formula, space group, system, method, remark, result
amorphous InGaZnO4 of low density (4.75 g/cm³), -, "O atom (bonded to 2 In, 1 Ga and 1 Zn; 2.41 Å from the defect) at an O vacancy (charge 0; the missing O was bonded to 2 In, 1 Ga and 1 Zn; nearest metals Ga at 2.0 Å, Zn at 2.5 Å, In at 2.6 Å, In at 2.9 Å and Zn at 3.3 Å)", DFT-r2SCAN, such values missed their lab check; a learned potential made the glass, NQCC C_Q for ¹⁷O -3.19 MHz; η (EFG) 0.58
AlSb, F-43m, "Fe on Al's site, with the pure elements as reservoirs", rev-vdW-DF2 with HSE06 band edges, not checked against measurements, energy of defect formation with the Fermi level at the gap centre 1.95 eV; thermodynamically stable charge state at EF = E_VBM + Eg/2 -1 e
reactant complex for HfCl4 + Si(OOH)(OSiH3)3 → Hf(OOSi(OSiH3)3)Cl3 + HCl in the gas phase, -, singlet; second reactant: a molecular model of a hydroperoxide; surface modeled: silica, PW6B95-D3(BJ)//ωB97X-D3(BJ), not checked against measurements, enthalpy at 298 K with respect to the infinitely separated reactants -89.4 kJ/mol
"loss of one H atom from adsorbed CH2CH(CH)O to the Rh(211) surface, leaving CH2CH(C)O* and H*", -, -, rev-vdW-DF2, -, "carbon-hydrogen distance in the activated complex (bond being broken) 1.59 Å; rigid-slab imaginary frequency at the first-order saddle point, given as a positive number 769 cm⁻¹; total net Bader charge of the adsorbed species in the TS geometry -0.79 e; ZPE correction to Ea,fwd -0.16 eV"
the gas-phase dissociative electron attachment e⁻ + SiCl2(NHtBu) → SiCl(NHtBu) + Cl⁻, -, -, B2GP-PLYP-D3(BJ)//ωB97X-D3(BJ), not checked against measurements, 0 K thermochemical threshold energy -0.82 eV
Al3Sc (scandium trialuminide), Pm-3m, "freestanding (100) thin film (t = 0.61 nm), 3-atomic-layer slab, Al termination on both surfaces, ordered F overlayer adsorbed on the upper one at a coverage of 6 atoms/nm²", RPBE on rescaled r2SCAN geometries, this method missed its lab check on elements' work functions, WF (avg. of top and bottom faces) 4.14 eV
diamond cubic elemental silicon, -, "Mn_Si center, charge +1, spin 1, about Td symmetry, nucleus: Mn with 4 Si at 2.48 to 2.49 Å, part of the defect and with the most spin", PBEsol on HSE06 geometries, "transition-metal guests' couplings missed their lab check; may be spin-contaminated; the orbital term is left out, and may be large", isotropic part of the manganese-55 hyperfine interaction -44.3 MHz; axial hyperfine constant b(⁵⁵Mn) (A∥ = A_iso + 2b) 0.00 MHz
gaseous SnMe2(OAc), -, name: (acetato)dimethyltin, ωB97M-V//ωB97X-D3(BJ), not checked against measurements, adiabatic ionization potential 5.84 eV
gas-phase ligand exchange between CuCl and SiH2Cl2 to form CuH and SiHCl3, -, -, CCSD(T)//ωB97X-D3(BJ), "not checked against measurements; the saddle lies below the separated products; its basis overbinds saddles with such heavy atoms, so the barrier is probably too low", "ΔH‡ (298 K, singlet path, vs. separated reactants) 14.4 kJ/mol"
amorphous gallium zinc oxide with an atomic Ga:Zn ratio of 1:5, -, "Ga atom (bonded to 4 O; 3.13 Å from the defect) at interstitial H (charge -1; as H on metal; nearest metals Ga at 1.6 Å, Zn at 2.0 Å, Zn at 2.8 Å, Zn at 2.9 Å and Zn at 3.1 Å)", LAK on r2SCAN geometries, such values missed their lab check; a learned potential made the glass; usually not the lowest form at this charge; includes a lasting rearrangement of the glass, ⁷¹Ga C_Q -19.1 MHz
OH-terminated amorphous HfO2 (6.7 OH nm⁻²), -, "reaction O-H* + Hf(OtBu)4 → O-Hf(OtBu)3* + tBuOH (Hf(OtBu)4 = tetrakis(tert-butoxo)hafnium) at a full inhibitor layer of (dimethylamino)trimethylsilane (bound by SiMe3(NMe2) + H* → SiC3H9* + C2H7N; 2.5 per nm²), surface cell area 1.19 nm²", optB88-vdW//r2SCAN+rVV10, "not checked against measurements; a surface atom is drawn up, over an unknown barrier; one patch of a glass that a learned potential made", "reaction energy before product desorption, relative to the separated reactants -0.36 eV; energy of the separated products relative to the separated reactants 0.28 eV"
a-In–Ga–Zn–O with cation ratio In:Ga:Zn = 5:1:3, -, "O atom (neighbours Ga at 1.80 Å (which has 4 O), In at 2.13 Å (5 O), In at 2.15 Å (5 O); 3.21 Å from the defect) at an O vacancy (charge +1; the missing O was bonded to 3 In and 1 Zn; nearest metals Zn at 1.8 Å, In at 2.1 Å, In at 2.2 Å, In at 2.8 Å and Zn at 3.0 Å)", LAK on r2SCAN geometries, a learned potential made the glass; it may ionize in a larger cell; this form is never the stable one in HSE06, s-orbital spin population in the atom's PAW sphere 0.007 electrons; np↑ − np↓ within the atomic PAW sphere 0.030 electrons
CH3CH adsorbed on N-terminated ε-TaN(10-11), -, -, RPBE//rev-vdW-DF2, the same calculation in rev-vdW-DF2 missed its lab check, formation energy relative to CH4(g) and H2(g) 1.33 eV
"BaTiO3 (perovskite, 8 f.u.) with 1 Sc-for-Ti and 1 Ta-for-Ti substitutions", -, "minimum-energy configuration among those sampled, fully optimized, Cm symmetry, a ≤ b ≤ c in pseudocubic notation", DFT (LDA), the same calculation in PBEsol on the r2SCAN+rVV10 structure missed its lab check, ε∞ along a 5.90; ε^∞_bb 5.90; high-frequency dielectric constant along c 5.68
gaseous GaBr2, -, name: gallium dibromide, PBE0-D3(BJ)//ωB97X-D3(BJ), not checked against measurements, ionisation energy (vertical) 8.88 eV; adiabatic ionization potential 7.86 eV; vertical electron affinity 2.39 eV; adiabatic electron affinity (AEA) 3.03 eV; vertical electron detachment energy of the anion 3.52 eV
Mo(110) with adsorbed TaCl5 and no other surface species or termination layer, -, "coverage 0.89 per nm², reacted: split into TaCl3 (on Mo) and 2 × Cl (on Mo), 2 Ta-Cl bonds opened", vdW-DF2, the same calculation in r2SCAN+rVV10 missed its lab check; other products may be lower, "adsorption energy with surface reaction, referenced to the gas-phase molecule (exothermic negative) -3.43 eV"